First-principles data

luzonite Ga₃AlAs₄, ruthenium-for-gallium substitution, an ordered alloy / HSE06 / highest stable charge: 1 e
hawleyite (CdS), rhodium-for-cadmium substitution / r²SCAN with HSE06 band edges / highest stable charge: 2 e / lowest stable charge: 0.00 e
cubic Zn₄SeS₃ in P4̄3m, no. 215, chlorine-for-sulfur substitution, an ordered alloy / DD-RSH-CAM (remark: this method missed its lab check) / highest stable charge: 1 e / lowest stable charge: -1 e
orthorhombic MgZnO₂ in Pmc2₁, no. 26, iridium-for-magnesium substitution, an ordered alloy / DD-RSH-CAM (remark: a further charge may be stable) / highest stable charge: 3 e / lowest stable charge: -1 e